Crystal, Symmetry, System, Functional, Result
CoSmSrO₄(1 0 0) surface, I4mm, without spin polarization, r²SCAN, surface energy 1.5 J/m2
Ag₅Mg₂Li₅(3 1 1) surface, C2/m, -, r²SCAN, vacuum work function 3.6 eV